Simulation summary

## LiH2N (No. 138)
vdW-DF-C09 results
formation energy: -0.65 eV/atom
experiment: LiH2N (tetragonal, I-4): formation enthalpy = -182 kJ/mol (298 K)

## PdAg3Cu2Sn2 intermetallic (No. 6)
DFT (PBE) results
density of states within about 0.2 eV of the Fermi level: 0.307 states/eV per atom

## InSe (R3m)
HSE06@PBE results
calculated smallest direct gap: 0.889 eV
experiment: smallest direct gap = 1.35 eV (rhombohedral)

## HfVSe4 (hafnium vanadium selenide), isolated sheet
MS2 results
density of states within about 0.2 eV of the Fermi level: 0.269 states/eV per atom
spin polarisation near the Fermi level: 64.18 %
largest spin moment on one atom: 1.335 μB

## ordered LiTa0.5Nb0.5O3 (No. 123)
r²SCAN+rVV10 results
remark: doubtful: it includes the strain energy of another functional's geometry
formation energy: -2.76 eV/atom

## CoNiAl2 intermetallic (No. 123), +2.4% (100) biaxial strain
DFT-LDA results
remark: without LO-TO splitting
highest zone-center phonon: 373 cm-1

## ordered InP0.5As0.5 (No. 115)
r2SCAN meta-GGA results
elastic Debye temperature: 273.6 K

## Al2SbBr (No. 187), using the Ga2SbBr cell parameters
rev-vdW-DF2 results
calculated band gap: 0.00 eV